PBEsol+D3(BJ) run on orthorhombic AlAs3Ga2 (space group Imm2, No. 44) finished: calculated widest gap near the Fermi level = 0.822 eV, calculated gap between filled and empty levels = 0.822 eV